DFT results

[PBEsol] La2InGe (space group Amm2), (010) surface, 4.6 Å film (remark: doubtful): density of states within about 0.2 eV of the Fermi level = 1.268 states/eV per atom
[TM] CsVAs2S7 (space group C2, no. 5): magnetic moment = 0.18 μB per atom
[PBEsol] ordered K1.5Na0.5CuAs (space group Pm, no. 6), neutral vacant arsenic site (VAs) (9-fold site), 32-atom simulation cell (remark: doubtful): net spin moment of the cell = 0.000 μB, largest spin moment on one atom = 0.000 μB
[WC] (110)-oriented B2 RhGa surface (space group Pm-3m, no. 221), slab thickness = 10.6 Å: calculated band gap = 0.00 eV
[optB88-vdW] La3Ir7Pd2 (space group C2/m, no. 12), substitutional platinum on the iridium site (PtIr) (6-fold site), 1 out of 21: density of states within about 0.4 eV of the Fermi level = 0.783 states/eV per atom
[HSEsol+SOC] (001)-oriented PbAl2TiO6 surface (space group C2/c, no. 15), slab thickness = 8.3 Å: ionization energy = 6.74 eV
[LDA] MnRuCoSn (space group F-43m, no. 216): density of states within about 0.2 eV of the Fermi level = 0.773 states/eV per atom, mean Fermi velocity = 1.667 10⁵ m/s, spin polarisation near the Fermi level = 87.01 %, largest spin moment on one atom = 2.983 μB
[PBEsol] K2PtBr4 (potassium tetrabromoplatinate) (space group P4/mmm, no. 123), substitutional selenium on the bromine site (SeBr), 1 out of 16 (remark: doubtful: the result may have an error that comes from the set-up or the analysis): largest spin moment on one atom = 0.337 μB
[PBEsol] (100)-oriented ErFe2Si2 surface (space group I4/mmm, no. 139), slab thickness = 7.8 Å: spin polarisation near the Fermi level = -74.51 %, largest spin moment on one atom = 2.594 μB
[PBEsol] Ru4Rh3 (space group P63/m): density of states within about 0.4 eV of the Fermi level = 1.026 states/eV per atom
[vdW-DF-cx] ordered Ba0.25Ca0.75Al2 (space group P3m1, no. 156): density of states within about 0.4 eV of the Fermi level = 0.498 states/eV per atom
[PBEsol] Y6Lu2O (space group Fm-3m): volume = 26.5 Å³ per atom
[SCAN+rVV10] AlB2 (space group P6/mmm), (10-11) surface, 14.2 Å film (remark: doubtful: it includes the strain energy of another functional's geometry): surface energy = 1.74 J/m²
[HSEsol] CdAs2 (cadmium diarsenide) (space group P2_1/c, no. 14), (001) surface plane, slab thickness = 4.1 Å: ionization energy = 5.50 eV
[r2SCAN] Co2Ru4Ge2Si (space group Amm2, no. 38): formation energy = -0.12 eV per atom
[HSE06] CdHg2Zn2S5 (space group R3m), In substituting for Cd, 1 in 4: substitution energy = 0.92 eV